Crystal; Space group; Case; Functional; Remark; Result; experiment
Nb₇Ru₆B₈; P6/m, #175; P substitutional on B (6-fold site), 1 in 16; HSE; -; energy of substitution 0.1 eV; -
SnGe₄SSe₄; R3m, #160; (112̄0) face, 5.9 Å film; r²SCAN; -; calculated lowest direct bandgap 1.167 eV; -
Rb2KNbO4; I-42m; neutral K vacancy, 40-atom cell, from the pure elements; GGA-PBEsol; -; ΔEf 3.8 eV; -
NiPSe₃; C2/m, #12; two-dimensional structure, 2 layers; PBEsol+DMFT; not the ground state; calculated bandgap energy 1.7 eV; bulk NiPSe3 (C2/m): optical gap 1.2 eV
Y₃Pt₂Ni; P4/mmm, #123; -; HSE; -; N(E) within ~0.2 eV of EF 0.466 states/eV per atom; -
SrZn₂In; R3m, #160; neutral B interstitial defect, 32-atom cell; HSE12s; -; N(E) within ~0.4 eV of EF 0.411 states/eV per atom; -
Fe₂Co₃Ni₃; P1̄, #2; Ru substitutional on Fe, 1 in 8; r²SCAN; -; "N(E) within ~0.4 eV of EF 0.905 states/eV per atom; spin polarization P close to the Fermi level -65.00 %; total magnetic moment per cell 49.72 μB; largest single-site spin moment (m_max) 2.761 μB"; -
HfNb₂Ir₉; P3̄m1, #164; -; OFR2; -; "N(E) within ~0.4 eV of EF 0.479 states/eV per atom; mixing enthalpy with respect to Pm3̄m NbIr₃ and Pm3̄m HfIr₃ -14.58 meV/atom"; -
Au₄CdSb₃; Cmmm, #65; -; r²SCAN; -; N(E) within ~0.4 eV of EF 0.447 states/eV per atom; -
HfZr₂S₄Se₂; P3m1, #156; vanadium substitutional on Hf, 1 in 4; HSE06+D3(BJ); doubtful; calculated widest gap in the density of states around EF 0.852 eV; -
Hf2S; P-3m1; -; r²SCAN; -; "length of lattice vector a 3.428 Å; c-axis length 5.689 Å; density 11.16 g/cm^3; average distance from each atom to its closest neighbor 2.591 Å; shortest interatomic contact 2.591 Å"; Hf2S (P63/mmc): density 11 g/cm³ (x-ray)
La₂Pd₂PAsO₂; P4mm, #99; Sn substitutional on As, 1 in 4; GGA-PBEsol; -; energy of substitution 0.2 eV; -
Y₂SbTe; P4/mmm, #123; (110) face, 18.3 Å film; r2SCAN+SOC; doubtful: it includes the strain energy of another functional's geometry; specific surface energy 0.5 J/m²; -
Ga₈Al₃; C2/m, #12; -; HSE; -; calculated bandgap energy 0.0 eV; -
InAl₄As₃Sb₂; Cm, #8; (010) face, 8.4 Å film; HSE; -; electron affinity χ 3.9 eV; -
ZnCrPO₅; P1̄, #2; Au substitutional on Zn, 1 in 4; DD-r2SCANH; -; "calculated widest gap in the density of states around EF 2.502 eV; calculated energy gap between occupied and unoccupied states 1.847 eV; total magnetic moment per cell 1 μB; largest single-site spin moment (m_max) 2.851 μB"; -
SrCoNi₂; R3̄m, #166; -; MACE-MPA-0 (machine-learned potential); without LO-TO splitting; highest Γ-point phonon frequency 241 cm⁻¹; -
K2TaRuO6; Fm-3m; Ti substituting for Ta, 1 in 4; TM; "not the ground state; doubtful: it includes the strain energy of another functional's geometry"; energy of substitution 1.0 eV; -
Au₇In₆Sb₂; P3̄m1, #164; (0001) face, 18.7 Å film; SOGGA; doubtful; N(E) within ~0.2 eV of EF 0.420 states/eV per atom; -
B₂NP; Pmc2₁, #26; Te substitutional on P, 1 in 16; PET-MAD-S 1.6 (machine-learned potential); -; energy of substitution 4.2 eV; -
Ta₃Au; P4/mmm, #123; neutral Au vacancy defect, 32-atom cell; r²SCAN; -; N(E) within ~0.4 eV of EF 0.849 states/eV per atom; -
Pt₂NiZn; I4/mmm, #139; (100) face, 9.7 Å film; TM; doubtful: it includes the strain energy of another functional's geometry; specific surface energy 2.3 J/m²; -
Mo₂Cr; P3̄m1, #164; (0001) face, 7.9 Å film; LDA; -; WF 3.8 eV; -
ZrSnS₃Se; Cm, #8; two-dimensional structure, 1 layer; HSE06+D3; doubtful; electron affinity χ 6.0 eV; -